DFT results

r2SCAN meta-GGA gives Ca2Ni3 (Immm) an absorption of a small sphere in water (400 to 700 nm) of 19 μm²/μm³ and an absorption of a small sphere in water (700 to 1350 nm) of 5.6 μm²/μm³.